Computed values

- α-cristobalite SiO2(101) with 4.9 Q3 silanols per nm², etch step (*NH)(*O)2SiF + H(g) → (*O)2SiHF + *NH• (H• breaking the Si-N back bond, from the Si side; NH in place of one of the site's O neighbours), surface unit cell of 1.63 nm²: rev-vdW-DF2//r²SCAN+rVV10 (remark: not checked against measurements; the product is barely a minimum) reaction energy (from the separated reactants to the product) 1.45 eV